DFT results

With rVV10, we obtain for SbB3P4 in #38 a D(E) averaged from about 0.4 eV below to about 0.4 eV above EF of 0.273 states/eV per atom.
With MACE-MPA-0 (machine-learned potential), we obtain for AlGa2AsSb2 in #156 a lowest q = 0 optical phonon frequency ν_opt (minus sign if imaginary) of 39.88 cm-1.
Calculations on CoNiSi in F-43m with PBEsol yield a D(E) averaged from about 0.2 eV below to about 0.2 eV above EF of 1.531 states/eV per atom, a ⟨vF⟩ of 1.995 10⁵ m/s, a spin polarization P close to the Fermi level of -64.88 % and a maximum site-projected spin moment of 1.179 Bohr magnetons.
With MACE-MPA-0 (machine-learned potential), we obtain for AgCrSeTe in R3m (-3% biaxial strain in the (0001) plane) a volume of 28.1 A^3/atom.
Calculations on Ga2InScO6 in #164 (shear strain of +4.5% between the [0001] and [1-100] directions) with LDA yield an electron effective mass m* of 0.28 mₑ.
With LDA, we obtain for Al2AsSb in P3m1 a lowest q = 0 optical phonon frequency ν_opt (minus sign if imaginary) of 40.42 cm-1.
With PBE, we obtain for Pt2Pd4GeSi2 in Amm2 (-0.8% uniaxial strain along [001]) a volume of 15.0 A^3/atom.
Calculations on GaAlAs2 in #115 ((001) biaxial strain, ε = -0.8%) with PBE yield a strain energy of 1.040 meV atom⁻¹ and a mean in-plane normal stress in the tension-positive convention of -0.882 GPa.
Calculations on Hf2ZrTiO8 in C222 (+3% biaxial strain in the (001) plane) with PET-OMat-S+D3(BJ) (machine-learned potential) yield a strain energy of 13.62 meV atom⁻¹ and a mean in-plane normal stress in the tension-positive convention of 5.375 GPa.
Calculations on B2 SiCo with PBEsol (remark: doubtful: the cell is unstable against strain in DFT) yield a Voigt–Reuss–Hill shear modulus of 38.98 GPa, a Young's modulus E in the Hill approximation of 110.7 GPa, a second-order elastic constant C11 of 244.8 GPa, a second-order elastic constant C12 of 223.9 GPa, a second-order elastic constant C44 of 86.07 GPa and a Voigt-Reuss-Hill Poisson ratio ν_VRH of 0.420.
Calculations on Hg6SeS2Te3 in #157 with PBEsol yield a cell parameter a of 7.630 Å, a lattice parameter c of 7.237 Å, a mass density of 7.871 g/cm³ and a mean nearest-neighbor separation of 2.631 Å.
With MACE-MPA-0 (machine-learned potential), we obtain for YSc2N3 in P-3m1 (-4.5% biaxial strain in the (0001) plane, other dimensions held) a strain energy of 79.57 meV atom⁻¹ and a mean in-plane normal stress in the tension-positive convention of -24.76 GPa.
With PBE+D3, we obtain for a sheet of BiBr3 an electron affinity χ of 4.32 eV.
Calculations on CuPt-ordered Ga2PAs in #160 (fixed Al2PAs cell) with PBE yield an electron effective mass m* of 0.06 mₑ.
With LAK, we obtain for TiWSe2Te2 in #187 a D(E) averaged from about 0.2 eV below to about 0.2 eV above EF of 0.277 states/eV per atom.
With PBEsol, we obtain for GeSiO4 in #65 a calculated band-gap energy of 2.66 eV.